Computed values

Compound  Symmetry  System  Theory  Remark  Result  lab value
orthorhombic magnesium molybdenum oxide Mg2MoO5  Cmcm, #63  -  r²SCAN  -  onset of strong absorption (10 per μm) 3.112 eV; reflectance at 589 nm 17.95 %; refractive index at 589 nm 2.470; extinction coefficient at 589 nm 0.000; refractive index at 193 nm 1.382; extinction coefficient at 193 nm 0.597  -
rhombohedral magnesium lanthanum tantalum oxide Mg2LaTaO6  R-3, #148  under an applied pressure of 5 GPa  HSE  -  onset of strong absorption (10 per μm) 6.111 eV; reflectance at 589 nm 10.52 %; refractive index at 589 nm 1.960; extinction coefficient at 589 nm 0.000; refractive index at 193 nm 3.045; extinction coefficient at 193 nm 0.825  -
orthorhombic potassium gold titanium selenide K2Au2TiSe4  C222, #21  using the K2Ag2TiSe4 cell parameters  HSE  -  onset of strong absorption (10 per μm) 2.667 eV; reflectance at 589 nm 21.97 %; refractive index at 589 nm 2.764; extinction coefficient at 589 nm 0.005; refractive index at 193 nm 1.859; extinction coefficient at 193 nm 1.200  -
trigonal potassium silver platinum fluoride KAgPtF6  P312, #149  +2% equibiaxial strain in (0001)  GGA-PBEsol  -  onset of strong absorption (10 per μm) 2.218 eV; reflectance at 589 nm 12.94 %; refractive index at 589 nm 2.115; extinction coefficient at 589 nm 0.124; refractive index at 193 nm 2.576; extinction coefficient at 193 nm 0.143  -
rhombohedral C5N4  R3c, #161  ε_biax = +3% in the (11-20) plane, all other strains zero  r²SCAN+D3(BJ)  -  onset of strong absorption (10 per μm) 6.510 eV; reflectance at 589 nm 7.075 %; refractive index at 589 nm 1.725; extinction coefficient at 589 nm 0.000; refractive index at 193 nm 2.572; extinction coefficient at 193 nm 0.099  -
rhombohedral RbBrI6  R-3m, #166  -  HLE16  -  onset of strong absorption (10 per μm) 1.615 eV; reflectance at 589 nm 32.65 %; refractive index at 193 nm 1.463; extinction coefficient at 193 nm 0.000  -
trigonal hafnium tin platinum sulfide HfSn2PtS8  P3m1, #156  +1.2% equibiaxial strain in (0001)  GW (G0W0 from HSE06)  -  onset of strong absorption (10 per μm) 2.529 eV; reflectance at 589 nm 28.35 %; refractive index at 589 nm 3.278; extinction coefficient at 589 nm 0.003; refractive index at 193 nm 2.786; extinction coefficient at 193 nm 1.828  -
In2GaAlN4  Amm2  -0.5% uniaxial strain along [100]  r²SCAN  -  onset of strong absorption (10 per μm) 2.824 eV; reflectance at 589 nm 19.44 %; refractive index at 589 nm 2.539; extinction coefficient at 589 nm 0.287; refractive index at 193 nm 2.413; extinction coefficient at 193 nm 1.212  -
tetragonal Cu2BeGeS4  I-4, #82  -0.5% equibiaxial strain in (001)  HSE  -  onset of strong absorption (10 per μm) 3.140 eV; reflectance at 589 nm 20.54 %; refractive index at 589 nm 2.658; extinction coefficient at 589 nm 0.000; refractive index at 193 nm 2.910; extinction coefficient at 193 nm 1.365  -
monoclinic Cu2SO3  P2_1/c, #14  -0.8% equibiaxial strain in (010)  r²SCAN  -  onset of strong absorption (10 per μm) 2.481 eV; reflectance at 589 nm 21.15 %; refractive index at 589 nm 2.690; extinction coefficient at 589 nm 0.175; refractive index at 193 nm 1.768; extinction coefficient at 193 nm 0.809  -
tetragonal AlInIr2Ti2Mg2  P-4m2, #115  +1% equibiaxial strain in (001)  evGW0@r²SCAN  -  onset of strong absorption (10 per μm) 1.771 eV; reflectance at 589 nm 55.46 %; refractive index at 589 nm 6.222; extinction coefficient at 589 nm 1.931; refractive index at 193 nm 1.510; extinction coefficient at 193 nm 2.475  -
tetragonal gold aluminum tin selenide AuAlSnSe4  I-4, #82  -  HSE  -  onset of strong absorption (10 per μm) 2.400 eV; reflectance at 589 nm 25.72 %; refractive index at 589 nm 3.044; extinction coefficient at 589 nm 0.192; refractive index at 193 nm 2.256; extinction coefficient at 193 nm 1.647  -
monoclinic ZrHfSi4C6  Cm, #8  -  SG4  -  onset of strong absorption (10 per μm) 2.138 eV; reflectance at 589 nm 37.80 %; refractive index at 589 nm 4.142; extinction coefficient at 589 nm 0.442; refractive index at 193 nm 2.381; extinction coefficient at 193 nm 1.665  -
18R-zinc monosulfide  -  -  HSE  doubtful  onset of strong absorption (10 per μm) 4.596 eV; extinction coefficient at 589 nm 0.000  -
trigonal Al5InAs4P2  P3m1, #156  under an applied pressure of 6 GPa  WC  -  onset of strong absorption (10 per μm) 2.813 eV; reflectance at 589 nm 32.32 %; refractive index at 589 nm 3.635; extinction coefficient at 589 nm 0.026; refractive index at 193 nm 1.233; extinction coefficient at 193 nm 2.760  -
hexagonal molybdenum(IV) selenide (MoSe2)  P-6m2, #187  under an applied pressure of 1 GPa  rev-vdW-DF2  -  onset of strong absorption (10 per μm) 1.716 eV; reflectance at 589 nm 46.79 %; refractive index at 589 nm 4.918; extinction coefficient at 589 nm 1.395; refractive index at 193 nm 1.125; extinction coefficient at 193 nm 1.900  MoSe2 (2H, P63/mmc) at ambient pressure: refractive index 4.93 (at 590 nm, Kramers-Kronig reflectivity)
double perovskite Sr2AlTaO6  Fm-3m  -  HSE  -  onset of strong absorption (10 per μm) 5.972 eV; reflectance at 589 nm 10.65 %; refractive index at 589 nm 1.969; extinction coefficient at 589 nm 0.000; refractive index at 193 nm 2.960  -
monoclinic Hg8S6TeSe  Pm, #6  -  TASK  -  onset of strong absorption (10 per μm) 2.061 eV; reflectance at 589 nm 23.93 %; refractive index at 589 nm 2.818; extinction coefficient at 589 nm 0.492; refractive index at 193 nm 1.808; extinction coefficient at 193 nm 0.418  -
Cs2AuRhF6  Fm-3m  on the lattice of Cs2AgRhF6  GGA-PBEsol  -  onset of strong absorption (10 per μm) 1.625 eV; reflectance at 589 nm 23.64 %; refractive index at 589 nm 1.949; extinction coefficient at 589 nm 1.230; refractive index at 193 nm 1.692; extinction coefficient at 193 nm 0.555  -
cubic ScK3F6  -  -  DD-PBE0  -  onset of strong absorption (10 per μm) 12.71 eV; reflectance at 589 nm 2.011 %; refractive index at 589 nm 1.331; extinction coefficient at 589 nm 0.000; refractive index at 193 nm 1.365; extinction coefficient at 193 nm 0.000  -
tetragonal YLi2SbS4  I-4m2, #119  -  r²SCAN  doubtful: the k-mesh, or the interpolation on it, may be too coarse  onset of strong absorption (10 per μm) 0.101 eV; reflectance at 589 nm 27.69 %; refractive index at 589 nm 0.793; extinction coefficient at 589 nm 1.082  -
orthorhombic magnesium silicon nitride  -  under an applied pressure of 6 GPa  AK13  -  onset of strong absorption (10 per μm) 6.936 eV; reflectance at 589 nm 9.987 %; refractive index at 589 nm 1.924; extinction coefficient at 589 nm 0.000; refractive index at 193 nm 2.425; extinction coefficient at 193 nm 0.008  -
tetragonal Bi2CuLiO2S2  P-4m2, #115  -  r²SCAN+D3(BJ)  -  onset of strong absorption (10 per μm) 2.411 eV; reflectance at 589 nm 30.09 %; refractive index at 589 nm 3.418; extinction coefficient at 589 nm 0.196; refractive index at 193 nm 2.296; extinction coefficient at 193 nm 2.286  -
LiNbWO6  P-421m  -  r²SCAN  -  onset of strong absorption (10 per μm) 3.596 eV; reflectance at 589 nm 18.53 %; refractive index at 589 nm 2.511; extinction coefficient at 589 nm 0.000; refractive index at 193 nm 1.353; extinction coefficient at 193 nm 1.250  -